DFT results

rev-vdW-DF2 gives the band of the symmetric C-H stretch of CH2 bonded to C and Zn (one mode per cell) at the reacting site after the step O-SiMe3* + ZnEt2 → O-ZnEt* + SiMe3Et (earlier: SiMe3(NMe2) binds at O-H and loses NMe2 as HNMe2) on α-cristobalite SiO2(101) with 4.9 single silanols per nm² (1.6 nm² cell) (remark: the product may have lower forms) a d_avg of the bonds involved in the stretching mode of 1.107 Å.
DFT (PBEsol) predicts that the band of the Si-H stretch of SiH bonded to three Si (4 modes per cell) at the reacting site after the step SnCl4(g) → SnCl3* + Cl* (at two bonded surface atoms (bare Si and bare Si)) on otherwise H-covered Si(110) (1.3 nm² cell) (remark: the product may have lower forms) has a d_avg of the bonds involved in the stretching mode of 1.504 Å.